* ceria (cerium dioxide) (No. 225), Ce-site Rh: r2SCAN (remark: the spin is unsure) μ_Rh in the PAW sphere at defect charge state q = +5 1.06 μ_B, μ_Rh in the PAW sphere at defect charge state q = +4 0.62 μ_B, μ_Rh in the PAW sphere at defect charge state q = 0 0.82 μ_B